formula & symmetry & system & method & remark & result \\
\hline
otherwise clean GaAs(001)-c(4×4)α & - & reaction C(CH3)3* → H* + CH2C(CH3)2(g) (β-hydride elimination; the group's β H atom goes to a surface Ga atom that is two bonds from its site) at the two atoms of one dimer (Ga-C(CH3)3 and bare As), the block's central dimer, A$_{cell}$ = 1.28 nm² & HSE06-D3(BJ)//r2SCAN+rVV10 & not checked against measurements & E$_{des}$ (product) 1.12 eV \\
an O vacancy with added S near the interface of amorphous HfO2 on amorphous SiO2 & - & 1.2 Å into the amorphous HfO2 from interface 1 & HISS & one site in one model; the defect moves or rebonds away from this site; includes a wider rearrangement of the stack; an unsure charge correction; not checked against measurements & E$_{bind}$ of S (isolated-atom reference, positive = stable against loss of the atom), same charge +1 with and without the atom 3.74 eV \\
GaF3(01-12) at its fivefold site & - & ligand transfer F* + BCl3 → Cl* + BFCl2, which hands Cl to a top Ga atom (originally bonded to 5 F; already with 2 Cl in place of as many F), 2.01 nm² cell & HSE06-D3(BJ)//r2SCAN+rVV10 & r2SCAN+rVV10 missed its lab check on barriers; a higher saddle may lie on the way; other bonds change too; the saddle covers only part of the step & reverse reaction barrier with the products still adsorbed 1.50 eV \\
oxidation of the Si–Si bond in the silicon cluster model Si(SiH$_{3}$)F$_{2}$-SiH$_{3}$ by HO$_{2}$⁻ in aqueous solution & - & cluster-continuum, 1 added explicit waters, etchant at 1 M, stepwise oxidative path & PBE0-D3(BJ)/SMD//B3LYP-D4 & this method missed its lab check; with so few waters the barrier may be far off & ΔG‡ at 25 °C (maximum rise in G from the reactants or any prior minimum) 26.1 kJ/mol; log10 k (Eyring, per bond, k in s⁻¹, 25 °C, 1 M etchant) 8.2 \\
surface reaction SiH$_{2}$I$_{2}$* → SiH$_{2}$I* + I* on silicon-terminated TaSi$_{2}$(10-12) precovered with 7.9 CH$_{3}$O/nm² & - & supercell area of 1.53 nm² & optB88-vdW//rev-vdW-DF2 & the same calculation in rev-vdW-DF2 missed its lab check on clean surfaces' barriers; the surface itself rearranges; the layer rearranges into a lower form than its reference; an adsorbed state may be short-lived; it may split as it lands; the layer has a lower arrangement that the search missed; counts from the reactant's rearranged layer; the top may be too high, as its layer is in a higher form than the reactant's; the search may have missed a lower arrangement of the layer; may include a further rebuilding of the surface; the barrier may be far too high, as the top wasn't joined to the reactant; no saddle, as the path falls straight to the products; further bonds break past the saddle & E$_{max}$(proposed path) − E(adsorbed reactant) 1.39 eV \\
adsorbate-free W(110) & - & O atom (in C5H13O2Si; bonded to C and Si, and to W of the surface; one of 2 alike) of reacted Si(nPr)(OMe)3 (split into C5H13O2Si (on W) and CH3O (on W)), 0.67 nm⁻² coverage & PBEsol ΔSCF on r2SCAN+rVV10 geometries & not checked against measurements; other products may be lower & core-level O 1s binding-energy shift (relative to O bonded to C and Si in gaseous Si(nPr)(OMe)3, after adding the adsorbate-free surface's work function) -0.41 eV \\
clean (100) surface of Si$_{0.5}$Ge$_{0.5}$ with a p(2×2) arrangement of buckled dimers & - & recoil ejection of Ge from the surface, surface-normal outward recoil, E$_{r}$ = 9.73 eV, Ge with 3 Ge-Ge / 1 Ge-Si bonds to the surface, 1.50 Å below the topmost atom, lateral cell 1.22 nm², 0 K, one trajectory & r2SCAN molecular dynamics & - & Ge rise (t = 10.19 fs) 0.51 Å; Ge rise (t = 21.73 fs) 1.04 Å; Ge rise (t = 34.34 fs) 1.57 Å; Ge rise (t = 45.49 fs) 2.00 Å; Ge rise (t = 59.56 fs) 2.51 Å; Ge rise (t = 74.88 fs) 3.02 Å \\
hexagonal La$_{2}$O$_{3}$ & P-3m1 & vacancy on the oxygen sublattice adjacent to a substitutional hafnium impurity at the lanthanum site, charge -3, spin 1, on the O site with 4 La at a mean 2.39 Å, about Cs symmetry, nucleus: La with 6 O at 2.38 to 3.01 Å, with the most spin & DD-PBE0 on HSE06 geometries & hardly checked against measurements for such a metal; the ground state is unsure; the orbital term is left out, and may be large; the isotropic part lacks core polarization & isotropic HFCC for lanthanum-139 51.5 MHz; ¹³⁹La dipolar hyperfine term A$_{dip}$ (A∥ = A$_{iso}$ + 2A_dip) -5.73 MHz \\
Al-site Hf near the a-HfO$_{2}$/a-Al$_{2}$O$_{3}$ interface & - & 1.1 Å from interface 1 in a-Al$_{2}$O$_{3}$, coordinated by 5 O & HISS & one site in one model; not converged with the cell's size; the same calculation in HSE06 missed its lab check & U_eff = E(q+1) + E(q−1) − 2E(q) at q = 0 -0.57 eV \\
aqueous cleavage of the Si-C bond of SiH-CH2 at a corner of the cage Si4(CH2)6, whose other corners bear H (a cluster model of SiC) by HF & - & dissociative (D) path, alternative to the lowest located, +3 explicit H2O, 1 M etchant & PBE0-D3(BJ)/SMD//B3LYP-D4 & this method missed its lab check & ΔG‡ at 25 °C (maximum rise in G from the reactants or any prior minimum) 194.1 kJ/mol \\
adsorbate-free Rh(111) & - & surface Rh atom (bonded to 9 Rh, and to 2 C of the adsorbate; 0.2 Å above the adsorbate-free surface's top heavy atom) beside reacted Cr(CO)6 (split into C4CrO4 (on Rh) and 2 × CO (on Rh)), 1.01 nm⁻² coverage & r2SCAN+rVV10 & other products may be lower & smallest bond length d(Rh–Rh) 2.68 Å; longest Rh-Rh bond distance 2.79 Å; shortest surface–adsorbate Rh–C distance 2.09 Å; max. Rh-C bond length (substrate-adsorbate) 2.54 Å \\
crystalline PdCl$_{2}$ & Pnnm & etch reaction PdCl2(s) + H(Me2amd)(g) → PdCl(Me2amd)(g) + HCl(g) (Me2amd = N,N'-dimethylacetamidinate) & HSE06-D3(BJ)//r2SCAN+rVV10 & only r2SCAN+rVV10 has a lab check's verdict & energy of the overall reaction per atom removed 2.41 eV \\
Al$_{3}$Ru$_{2}$ & I4/mmm & free-standing 1.21 nm diameter [110] nanowire, 37 atoms per unit cell, composition Al$_{22}$Ru$_{15}$ & PBEsol on rescaled r2SCAN geometries & functionals differ widely on its moments & maximum atomic magnetic moment 0.37 Bohr magnetons; minimum atomic magnetic moment m$_{min}$ (negative when opposite to the largest moment) -0.01 Bohr magnetons; sum of local magnetic moments per 37-atom cell 0.70 Bohr magnetons \\
amorphous gallium zinc oxide (1:1 Ga:Zn) with one O replaced by F & - & - & HSE06 (relaxed in HSE06) & a learned potential made the glass; not checked against measurements & standard deviation over sites of the Fermi level, counted upwards from the conduction band minimum, at which the ion takes two electrons and parts into a neutral O vacancy and a distant ion (charge +1) 0.27 eV \\
CoSi$_{2}$ & Fm-3m & oxygen at an interstitial site, O at its most stable position, relative to O$_{2}$ gas & r2SCAN+rVV10 on rescaled r2SCAN geometries & not checked against measurements & solution energy without ZPE correction -1.13 eV; impurity solution energy after r2SCAN zero-point correction -1.11 eV \\
product complex of the gas-phase reaction Hf(MeCp)2(CH3)2 + SiH(NH2)3 → HfH(MeCp)(CH3)2 + Si(NH2)3(cyclo[C(CH3)CHCHCHCH]) & - & singlet; second reactant: a molecular model of a hydride on nitride; surface modeled: silicon nitride & ωB97X-D3(BJ) & - & r_Hf–C (bond cleaved in the reaction) 4.50 Å; Mayer bond order of the Hf–C bond broken in the reaction 0.00; r_Si–H (bond cleaved in the reaction) 3.05 Å; Mayer bond order of the Si–H bond broken in the reaction 0.00; Hf-H bond distance (bond that forms during the reaction) 1.92 Å; Mayer bond order (MBO) of the Hf–H bond created during the reaction 0.98 \\
adsorbate-free Co(0001) & - & surface Co atom (bonded to 9 Co, and to C of the adsorbate; 0.1 Å above the adsorbate-free surface's top heavy atom; one of 3 alike) beside the adsorbed product of the step GaMe3 → GaMe2* + Me*, 1.19 nm⁻² coverage & RPBE ΔSCF on r2SCAN+rVV10 geometries & its lab check passed, but had no case like this; the product may have lower forms; about the mean of a spin-split line & cobalt 2p3/2 core-electron binding energy shift (ΔCEBE) from the same level in the substrate -0.13 eV \\
monoclinic ZrO2 & P21/c & N on O's site next to Y on Zr's site, charge +1, spin 1/2, on the O site with 3 Zr at a mean 2.09 Å, about C1 symmetry, nucleus: Zr with 7 O at 2.04 to 2.30 Å, 3.14 Å from the atom with the most spin & DD-PBE0 on HSE06 geometries & the isotropic part lacks core polarization & axial hyperfine parameter b of ⁹¹Zr (defined by A∥ = a + 2b) -2.93 MHz \\
SiO$_{2}$ & P3$_{1}$21 & α-quartz type, relaxed shear deformation along [-12-1-3] on (01-11) & r²SCAN & the indices depend on the axes' setting, which may be turned 180° about c from the usual one & shortest Si-O distance among the unstrained crystal's neighbours, at the first peak of stress 1.6 Å; maximum Si–O bond length at the first stress maximum, over bonds of the unstrained crystal 1.66 Å \\
CH$_{3}$NHCH$_{2}$CH$_{2}$N(CH$_{3}$)CH$_{3}$ adspecies on the Al termination of Ni$_{2}$Al$_{3}$(10-11) & - & - & optB88-vdW//rev-vdW-DF2 & the same calculation in rev-vdW-DF2 missed its lab check & binding energy to the surface (negative if bound) -1.95 eV; ΔE$_{f}$ (vs. CH$_{4}$(g), NH$_{3}$(g), H$_{2}$(g)) 3.01 eV \\
amorphous Si$_{3}$N$_{4}$ surface with 4.3 F/nm² and 4.3 NH/nm² & - & etch step (*N)2SiF2 + ClF3(g) → (*N)SiF3 + *N(ClF2) (ClF3 breaking the Si-N back bond; once the site has reacted with 1 HF), at the Si atom initially bonded to two F (1.58, 1.58 Å) and two N (1.72, 1.74 Å), 1.72 Å bond cleaved, 1.16 nm² surface cell & HSE06-D3(BJ)//r2SCAN+rVV10 & not checked against measurements; one patch of a glass that a learned potential made; one site of one small amorphous model; the surface is metastable, as it has a lower form & adsorption energy of the pre-reaction complex (negative if exothermic) -0.41 eV; energy of reaction from isolated reactants to product at the most favorable site sampled -2.33 eV \\
intermediate in the aqueous cleavage of the Si-O bond of Si(CH3)(OH)2-OSiH3 (a cluster model of a low-k organosilicate) by H3PO4 & - & 6 further explicit waters, etchant at 1 mol/L, associative path; at this point: adduct & ωB97M-V/SMD//B3LYP-D4 & a structure keeps a stray imaginary mode & Wiberg bond index of the Si–O bond to the leaving group 0.30; q$_{IAO}$(central Si) 1.77 e; IAO charge q(O) of the leaving atom -0.85 e \\
ZrN & Fm-3m & under [110] uniaxial tensile stress & r²SCAN & - & frequency of the softest non-translational phonon mode in a small supercell under 15% tensile strain (negative values denote imaginary modes) 2.24 THz; frequency of the softest non-translational phonon mode in a small supercell under 20% tensile strain (negative values denote imaginary modes) 0.93 THz \\
wurtzite GaN & P6$_{3}$mc & lithium at an interstitial site adjacent to a substitutional manganese impurity at the gallium site, charge +1, spin 2, about C1 symmetry, nucleus: N with 1 Li at 1.93 Å, 3 Ga at 1.95 to 1.99 Å and 1 Mn at 2.13 Å, 2.13 Å from the atom with the most spin & HSE & - & p-orbital spin population in the atom's PAW sphere 0.025 electrons \\
Ta2N & P-3m1 & free-standing 1.87 nm thick (01-11) film, 24 atomic layers, both faces Ta-terminated and cut 0.18 Å above the next N layer, 300 K, current along [2-1-10] & PBEsol on rescaled r2SCAN geometries & not checked against measurements & ballistic conductance per unit width 14.9 G₀/nm; Sharvin conductance per unit area 0.618 ×10¹⁵ S/m²; per-area ballistic conductance ratio (G/A)/(G/A)_bulk 0.894; conductivity relative to bulk at the same constant relaxation time 0.593 \\
gaseous Ru(NH2)(OH)F4 & - & - & ωB97X-D3(BJ) & spin-contaminated & total dipole moment 4.53 D \\
amorphous In-Ga-Zn oxide (In:Ga:Zn = 4:1:1) & - & O atom (neighbours Ga at 1.95 Å (which has 5 O), In at 2.14 Å (5 O), In at 2.16 Å (6 O), In at 2.20 Å (6 O)), defect-free, quenched sample 5, 1 eV broadening, energy scale calibrated to ZnO's measured peak & r2SCAN with half a core hole & not checked against measurements; a learned potential made the glass & O K-edge absorption intensity at the top of peak 1 of 3 (as a cross section) 1.04 Mb; absolute height of the 2nd of 3 peaks in the oxygen K-edge absorption spectrum 1.09 Mb; O K-edge XANES intensity at the top of peak 3 of 3 (as a cross section) 1.01 Mb \\
4H-SiC & P63mc & C on Si's site next to vanadium (V, which isn't a vacancy) on Si's site, 4H polytype, charge +1, Cs symmetry, local vibrational mode: the 4th highest of 6 found about its light atoms, mostly of atoms other than the defect's C, in a phonon gap & r²SCAN & the defect has a further local mode, which wasn't calculated & fractional contribution of a nearby carbon atom to the kinetic energy of the mode (lesser of 2 such contributions) 0.03 \\
surface reaction MoI$_{4}$* + SiI$_{3}$* → MoI$_{3}$* + SiI$_{4}$* on the mixed Mo/Si-terminated (110) surface of tetragonal MoSi$_{2}$ & - & - & rev-vdW-DF2 & this method missed its lab check; close to its periodic image, so may depend on the cell's size; no saddle was found on the path; the top lies below the separated reactants or products & peak energy of the proposed reaction pathway with respect to the separately adsorbed reactants 1.03 eV \\
sphalerite (ZnS) & - & substitutional sodium impurity at the zinc site adjacent to a substitutional aluminum impurity at the zinc site, q = 0 & r²SCAN & - & net Bader charge of one sulfur atom located 1.4 Å from the centre of the defect -1.26 e; mean Bader charge per atom for 2 S atoms lying 3.0 Å from the defect center -1.17 e; mean Bader charge per atom for 2 S atoms lying 3.2 Å from the defect center -1.02 e; net Bader charge of one sulfur atom located 4.0 Å from the centre of the defect -1.17 e; net Bader charge of one sulfur atom located 4.3 Å from the centre of the defect -1.02 e; mean Bader charge per atom for 2 Zn atoms lying 5.0 Å from the defect center 0.94 e \\
amorphous phase of In-Ga-Zn-O with 1:2:1 cation stoichiometry & - & O atom (bonded to 2 In and 1 Ga; 3.02 Å from the defect) at an O vacancy holding one H (charge -1; as H on metal; the missing O was bonded to 2 In, 1 Ga and 1 Zn; nearest metals Zn at 1.9 Å, In at 2.3 Å, In at 2.3 Å, Ga at 2.5 Å and In at 3.4 Å) & r²SCAN & such values missed their lab check; a learned potential made the glass; it may ionize in a larger cell; metals trap two of the electrons, and in HSE06 such forms are almost never as stable as charge +1 & ¹⁷O NMR quadrupolar coupling parameter C_Q 3.32 MHz; quadrupolar asymmetry 0.62 \\
amorphous Ga-Zn oxide (Ga:Zn = 2:1) & - & O atom (bonded to 2 Ga and 1 Zn; 3.89 Å from the defect) at an O vacancy (charge +2; the missing O was bonded to 2 Ga and 1 Zn; nearest metals Zn at 2.6 Å, Zn at 3.0 Å, Ga at 3.1 Å, Ga at 3.2 Å and Ga at 3.6 Å) & LAK on r2SCAN geometries & such values missed their lab check; a learned potential made the glass & ¹⁷O NMR quadrupolar coupling parameter C_Q 5.40 MHz \\